Calculated properties

NiAl(110) with 4.3 Br per nm² on its terrace, etch step *NiBr + *Br → NiBr2(g) (the Ni is an adatom, and takes Br from the terrace), lateral cell area of 0.92 nm² by transition-state theory on RPBE//r2SCAN+rVV10 (remark: not checked against measurements; a structure isn't fully relaxed; the products lie above the transition state) => log10 of the rate constant of crossing the barrier in s⁻¹ (25 °C) 10.3, log10 of the rate constant of crossing the barrier in s⁻¹ (250 °C) 11.2, log10 of the rate constant of crossing the barrier in s⁻¹ (600 °C) 11.7
a-SiO2 with an areal fluorine density of 4.1×10¹⁴ cm⁻², ligand transfer F* + Al(C2H5)3 → C2H5* + AlF(C2H5)2, which hands C2H5 to a top Si atom (originally bonded to 3 O and 1 F), lateral cell area of 1.45 nm² by transition-state theory on r2SCAN+rVV10 (remark: this method missed its lab check on barriers; a higher saddle may lie on the way; one patch of a glass that a learned potential made; the surface is metastable, as it has a lower form) => log10 of the rate constant of crossing the barrier in s⁻¹ (from the adsorbed state, 150 °C) 1.4, log10 of the rate constant of crossing the barrier in s⁻¹ (from the adsorbed state, 250 °C) 3.4, log10 of the rate constant of crossing the barrier in s⁻¹ (from the adsorbed state, 350 °C) 4.7
Si(100)-2×1 with the dangling bond of every dimer atom saturated by one F, etch step (*Si)2(*SiF)SiF → the surface without it + SiF2(g) (SiF2 leaving, with its neighbour's F; doped with P; P in place of a subsurface Si, two bonds from the site), periodic slab with a lateral area of 1.18 nm² by transition-state theory on rev-vdW-DF2//r2SCAN+rVV10 (remark: r2SCAN+rVV10 missed its lab check on barriers; a state is metallic, and so sensitive to the k-mesh; for the first to leave a perfect terrace; for very heavy doping, and the dopant's effect is uncertain by about 0.1 eV; the products lie above the transition state; the saddle may be that of another motion) => log10 of the rate constant of crossing the barrier in s⁻¹ (25 °C) -38.7, log10 of the rate constant of crossing the barrier in s⁻¹ (250 °C) -15.2, log10 of the rate constant of crossing the barrier in s⁻¹ (600 °C) -2.6
GaN(0001):OH/H2O (3:1 over the surface Ga atoms), reaction O-H* + Si2Cl6 → O-Si(SiCl3)Cl2* + HCl (first ligand exchange; SiCl3 = trichlorosilyl), 1.05 nm² slab cell by transition-state theory on rev-vdW-DF2//r2SCAN+rVV10 (remark: r2SCAN+rVV10 missed its lab check on barriers; a more strongly bound state lies off this path; other bonds change too; the polar slab has an unscreened field) => log10 of the rate constant of crossing the barrier in s⁻¹ (from the adsorbed state, 100 °C) 6.3, log10 of the rate constant of crossing the barrier in s⁻¹ (from the adsorbed state, 200 °C) 8.0, log10 of the rate constant of crossing the barrier in s⁻¹ (from the adsorbed state, 300 °C) 9.2, log10 of the rate constant of crossing the barrier in s⁻¹ (from the adsorbed state, 400 °C) 10.0
Si0.5Ge0.5(100)-(2×1) surface, each dimer atom capped by one F, etch step (*Ge)2(*SiF)GeF + HF(g) → (*Ge)2GeF2 + *SiHF (HF breaking the Ge-Si dimer bond), lateral cell area of 1.22 nm² by transition-state theory on ωB97M-V//r2SCAN+rVV10 (remark: r2SCAN+rVV10 missed its lab check on barriers; one random arrangement of the alloy) => log10 of the rate constant of crossing the barrier in s⁻¹ (from the adsorbed state, 25 °C) -17.3, log10 of the rate constant of crossing the barrier in s⁻¹ (from the adsorbed state, 250 °C) -4.4, log10 of the rate constant of crossing the barrier in s⁻¹ (from the adsorbed state, 600 °C) 2.5
β-Si3N4(0001) terminated with 6.0 NH2 and 6.0 NH groups per nm², reaction N-H* + FeCp2 → N-Fe(C5H5)* + CpH (first ligand exchange), 1.50 nm² slab cell by transition-state theory on HSE06-D3(BJ)//r2SCAN+rVV10 (remark: r2SCAN+rVV10 missed its lab check on barriers; a spin crossing wasn't calculated; its electronic state is in doubt) => log10 of the rate constant of crossing the barrier in s⁻¹ (from the adsorbed state, 100 °C) -19.7, log10 of the rate constant of crossing the barrier in s⁻¹ (from the adsorbed state, 200 °C) -12.6, log10 of the rate constant of crossing the barrier in s⁻¹ (from the adsorbed state, 300 °C) -8.0, log10 of the rate constant of crossing the barrier in s⁻¹ (from the adsorbed state, 400 °C) -4.8
hydroxylated monoclinic-phase ZrO2(-111) slab with 2.3 on-top OH, 2.3 bridging OH and 2.3 H2O per nm², reaction O-H* + Sn(NMe2)4 → O-Sn(NMe2)3* + HNMe2 (first ligand exchange), 1.33 nm² slab cell by transition-state theory on ωB97M-V//r2SCAN+rVV10 (remark: r2SCAN+rVV10 missed its lab check on barriers; a barrierless path may exist; a lower path may exist; the products lie above the transition state) => log10 of the rate constant of crossing the barrier in s⁻¹ (from the adsorbed state, 100 °C) 11.7, log10 of the rate constant of crossing the barrier in s⁻¹ (from the adsorbed state, 200 °C) 11.9, log10 of the rate constant of crossing the barrier in s⁻¹ (from the adsorbed state, 300 °C) 12.1, log10 of the rate constant of crossing the barrier in s⁻¹ (from the adsorbed state, 400 °C) 12.2
hydroxylated α-Al2O3(0001), with 15.3 bridging OH per nm², reaction O-H* + Pt(acac)2 → O-Pt(acac)* + Hacac (first ligand exchange), 1.37 nm² cell by transition-state theory on rev-vdW-DF2//r2SCAN+rVV10 (remark: r2SCAN+rVV10 missed its lab check on barriers) => log10 of the rate constant of crossing the barrier in s⁻¹ (from the adsorbed state, 100 °C) -13.7, log10 of the rate constant of crossing the barrier in s⁻¹ (from the adsorbed state, 200 °C) -8.0, log10 of the rate constant of crossing the barrier in s⁻¹ (from the adsorbed state, 300 °C) -4.3, log10 of the rate constant of crossing the barrier in s⁻¹ (from the adsorbed state, 400 °C) -1.7
amorphous Ta2O5 surface bearing 4.7 OH groups per nm², reaction O-H* + O-AlEt2* → (O)2AlEt* + C2H6 (later ligand exchange; following O-H* + AlEt3 → O-AlEt2* + C2H6; the grafted Al is bonded to one O and one OH of the surface), 1.27 nm² slab cell by transition-state theory on r2SCAN+rVV10 (remark: this method missed its lab check on barriers; one patch of a glass that a learned potential made) => log10 of the rate constant of crossing the barrier in s⁻¹ (100 °C) 0.5, log10 of the rate constant of crossing the barrier in s⁻¹ (200 °C) 3.1, log10 of the rate constant of crossing the barrier in s⁻¹ (300 °C) 4.8, log10 of the rate constant of crossing the barrier in s⁻¹ (400 °C) 5.9
amorphous HfO2 with 6.7 OH per nm², reaction O-AlMeCl* + H2O → O-AlCl(OH)* + CH4 (co-reactant's ligand exchange; following O-H* + AlMe2Cl → O-AlMeCl* + CH4; the grafted Al is bonded to one O and one OH of the surface), 1.19 nm² cell by transition-state theory on HSE06-D3(BJ)//r2SCAN+rVV10 (remark: r2SCAN+rVV10 missed its lab check on barriers; one patch of a glass that a learned potential made; the barrier may be largely the molecule's release from another site) => log10 of the rate constant of crossing the barrier in s⁻¹ (from the adsorbed state, 300 °C) 3.3, log10 of the rate constant of crossing the barrier in s⁻¹ (from the adsorbed state, 400 °C) 4.6
bare InP(110), etch step *InCl2 + Cl2(g) → *InCl2-Cl + Cl (on 1 P), where Cl is shared with In (Cl2 splitting its Cl-Cl bond; once the site has reacted with 2 Cl2), 1.47 nm² cell by transition-state theory on r2SCAN+rVV10 (remark: not checked against measurements; a barrierless path may exist; a higher saddle may lie on the way; a lower path may exist; the reference surface relaxed to a lower form; the saddle covers only a later part of the step) => log10 of the rate constant of crossing the barrier in s⁻¹ (from the start of the path, 25 °C) -3.8, log10 of the rate constant of crossing the barrier in s⁻¹ (from the start of the path, 250 °C) 3.1, log10 of the rate constant of crossing the barrier in s⁻¹ (from the start of the path, 600 °C) 6.8
otherwise clean Ge(001)-2×1, strained by −3.0% in its plane, reaction SiH2Cl* → SiH2* + Cl* (decomposition of an adsorbed fragment; the group's Cl moves to a surface Ge atom that is three or more bonds from its site, and its Si atom bonds to a surface Ge atom that is two bonds from its site) at the two atoms of one dimer (Ge-SiH2Cl and Ge-Cl), 2.41 nm² cell by transition-state theory on r2SCAN+rVV10 (remark: this method missed its lab check on barriers; a higher saddle may lie on the way; a state with two lone dangling bonds may have a lower, spin-polarized form; other bonds change too; the reference surface relaxed to a lower form) => log10 of the rate constant of crossing the barrier in s⁻¹ (300 °C) 1.8, log10 of the rate constant of crossing the barrier in s⁻¹ (400 °C) 3.3, log10 of the rate constant of crossing the barrier in s⁻¹ (500 °C) 4.5